First-principles data

We ran r2SCAN+rVV10 on NiInTe2 (space group I-42d, no. 122) and found that its electrons per atom (filled shells, Ni 3d) is 8.9, its band centre from the Fermi level (filled shells, Ni 3d) is -1.55 eV, its electrons per atom (filled shells, In 5s) is 1.2, its band centre from the Fermi level (filled shells, In 5s) is -5.97 eV, its electrons per atom (filled shells, In 5p) is 1.7 and its electrons per atom (filled shells, Te 5s) is 1.7.
When In3Ga8 (space group Immm) is calculated with r2SCAN, the electrons per atom (filled shells, Ga 4p) is 2.0 and the band centre from the Fermi level (filled shells, Ga 4p) is -3.84 eV.
When Rb2AsP2 (space group Fmmm, no. 69) is calculated with r2SCAN+rVV10, the electrons per atom (filled shells, P 3p) is 3.8 and the band centre from the valence band top (filled shells, P 3p) is -3.37 eV.
When C16H13ClO2S (space group P-1, no. 2) is calculated with r2SCAN+rVV10, the electrons per atom (filled shells, C 2p) is 2.8, the band centre from the valence band top (filled shells, C 2p) is -5.02 eV, the electrons per atom (filled shells, H 1s) is 0.7, the band centre from the valence band top (filled shells, H 1s) is -5.80 eV, the electrons per atom (filled shells, O 2p) is 4.5 and the band centre from the valence band top (filled shells, O 2p) is -4.28 eV.